r2SCANh predicts that CaTaNF4 (C2/c) has a volume of 15.0 Å³ per atom.
r2SCAN+rVV10 predicts that Ag4Pd4Au2Po4Te7 (R-3m) has a bulk modulus of 80 GPa.
perturbation theory (r2SCAN) predicts that Sr4PtAs2 (I-42d) (temperature: 900, bands: hse06, carriers: electrons, doping: 19) has an electronic permittivity, as AMSET was given it of 10.1.
r2SCAN+rVV10 gives a (01-1) slab of (BF3)(PF3) (P1) a surface energy of 0.10 J/m².
HSE06 predicts that AgCuPa2N4 (P-6m2) has an energy of formation of -1.12 eV per atom.
r2SCAN+rVV10 predicts that In4Te2Se (Pnnm) has an energy of formation of -0.42 eV per atom.
r2SCAN gives CsRbWO2F4 (Ama2) a net moment of 0.00 μB per atom.
r2SCAN+rVV10 predicts that KSrCu2Sb2 (P-3m1) has an energy of formation of -0.56 eV per atom.
r2SCAN gives AgCu8Be4AuSi4B2S20 (I-4) a bulk modulus of 94 GPa.
PBEsol predicts that the Ta2IrAl3 (21-30) surface (P63/mmc) has a work function of 4.08 eV.
r2SCAN predicts that HfW3O8 (P3m1) has a volume of 11.5 Å³ per atom.
Boltzmann equation in r2SCAN predicts that B3 MgS has a share of the lattice thermal conductivity that is tunnelling between modes at 300 K by the Boltzmann equation in r2SCAN of 0.45 %, a ratio of the best direction's lattice thermal conductivity to the worst's at 300 K by the Boltzmann equation in r2SCAN of 1.00, a lattice thermal conductivity in its worst direction at 300 K by the Boltzmann equation in r2SCAN of 43.36 W/(m K), a mean width of the phonons, as a share of their frequency, at 300 K by the Boltzmann equation in r2SCAN of 0.63 % and a mean lattice thermal conductivity in r2SCAN at 300 K of 43.4 W/(m K).